We ran PBE+D3(BJ) on monoclinic Bi<sub>3</sub>SbS<sub>4</sub>Br<sub>4</sub> in Pm, No. 6 and found that its mean Sb–neighbor distance (5 nearest neighbors) is 2.763 angstrom and its mean Bi–neighbor distance (5 nearest neighbors) is 2.830 angstrom.
We ran GGA-PBEsol on monoclinic magnesium antimonate in C2/m, No. 12 and found that its mean Sb–neighbor distance (5 nearest neighbors) is 1.971 angstrom.
When monoclinic Ag<sub>6</sub>In<sub>8</sub>BiSb in Cm, No. 8 is calculated with GGA-PBEsol, the mean Sb–neighbor distance (5 nearest neighbors) is 2.898 angstrom and the mean Bi–neighbor distance (5 nearest neighbors) is 3.059 angstrom.